HSE06 gives cubic HgSnBi2 [Fm-3m, cubic] (remark: doubtful: it includes the strain energy of another functional's geometry) a ΔH_f of 0.16 eV atom⁻¹.

N12 gives tetragonal Ta3Nb3W4Mo2 [I4/mmm, tetragonal] a ΔH_f of -0.09 eV atom⁻¹.

PBEsol gives monoclinic ordered FeSc2Si1.5Ge0.5 [Cm, monoclinic] a ΔH_f of -0.76 eV atom⁻¹.

PBEsol gives trigonal AuIn2SnBi [P3m1, trigonal] a ΔH_f of -0.05 eV atom⁻¹.

r2SCAN predicts that orthorhombic Ca2NbN3 [Cmc2_1, orthorhombic] has a ΔH_f of -1.41 eV atom⁻¹.

PBEsol gives CuPd6AuSn4 [P-3m1] a ΔH_f of -0.43 eV atom⁻¹.

r2SCAN+SOC predicts that hexagonal BaLaZn4 [P6/mmm, hexagonal] has a ΔH_f of -0.32 eV atom⁻¹.

r2SCAN+SOC gives a sheet of monoclinic TaPtSe3Te [Cm, monoclinic] (1-layer) (remark: doubtful: it includes the strain energy of another functional's geometry) a ΔH_f of -0.50 eV atom⁻¹.

N12 predicts that Ti4AgAu5 [Cmmm] (remark: doubtful: it includes the strain energy of another functional's geometry) has a ΔH_f of -0.25 eV atom⁻¹.

PET-OMAD-S+D3(BJ) (machine-learned potential) gives orthorhombic ordered K0.5Rb1.5CdCl2Br2 [Amm2, orthorhombic] a ΔH_f of -1.67 eV atom⁻¹.

HSE06 gives CaMg2Cu2 [Cmc21] (remark: doubtful: it includes the strain energy of another functional's geometry) a ΔH_f of -0.08 eV atom⁻¹.

MACE-MPA-0 (machine-learned potential) predicts that tetragonal PbCd3Se4 [I-42m, tetragonal] has a ΔH_f of -0.55 eV atom⁻¹.